Calculated properties

We ran r²SCAN on tetragonal CeAuO [P4/nmm] and found that its Fermi-level DOS including spin-orbit effects is 0.66 per eV per atom. We ran r²SCAN on tetragonal Zr₁₀NiSnSb₄ [I422] and found that its V_zz at the Ni nucleus is 4.37 ×10²¹ V/m², its η of the EFG at Ni is 0.00, its abs(C_Q) for Ni is 17.1 MHz, its frequency of the uppermost Ni NQR line is 8.56 MHz, its V_zz at the Sn nucleus is 9.86 ×10²¹ V/m² and its η of the EFG at Sn is 0.00. When monoclinic LaAsO₃ [P2₁/c] is calculated with r²SCAN, the shear modulus is 40.5 GPa, the Young's modulus is 104 GPa, the Poisson's ratio (μ) is 0.29, the D_calc is 5.74 g/cc, the B is 76.4 GPa and the universal anisotropic index is 1.2. When monoclinic Ca₂RhTaO₆ [P2₁/c] is calculated with r²SCAN, the energy above the hull (EAH) is 2 meV atom⁻¹, the cohesive energy is 6.21 eV/atom, the D_calc is 6.52 g/cc and the formation enthalpy with spin-orbit coupling is -2.749 eV/atom.